Computed values

| crystal | system | functional | effective coordination number of sodium | mean interatomic distance from Na to its bonded neighbors [Å] | effective coordination number of hafnium | mean interatomic distance from Hf to its bonded neighbors [Å] | effective coordination number of oxygen | mean interatomic distance from O to its bonded neighbors [Å] |
|---|---|---|---|---|---|---|---|---|
| polar orthorhombic (Pca21) HfO2 with Na on 6.25% of the cation sites and compensating vacancies on 4.69% of the O sites | stress-free, one quasi-random Hf30Na2O61 cell | r2SCAN+rVV10 | 5.2 | 2.299 | 6.5 | 2.120 | 3.3 | 2.125 |